{"compound": "Rb4Bi2O5", "space_group": "Cm", "method": "r2SCAN", "hole eff. mass (9° from a) [m₀]": 6.0, "effective hole mass parallel to b [m₀]": 12, "hole effective mass at 9° from the normal to the ab plane [m₀]": 16}
{"compound": "MnNb(PO4)2", "space_group": "P2_1/m", "method": "r2SCAN+U", "Weiss constant θ [K]": -19}
{"compound": "TiCuSn2", "space_group": "P4/nmm", "method": "r2SCAN", "free-carrier plasma energy without interband screening [eV]": 3.78, "lowest bare plasma energy over all polarisations [eV]": 3.10, "ħω of the lowest plasmon [eV]": 15.00, "solar-weighted absorptance of an optically thick sample [%]": 42, "luminous transmittance of a 10 nm thick film [%]": 17, "hyperbolic bandwidth [eV]": 0.00}
{"compound": "Nd7Pt3", "space_group": "P6_3mc", "method": "r2SCAN", "R at λ = 450 nm [%]": 57, "R at λ = 550 nm [%]": 58, "R at λ = 633 nm [%]": 60, "R at λ = 650 nm [%]": 60}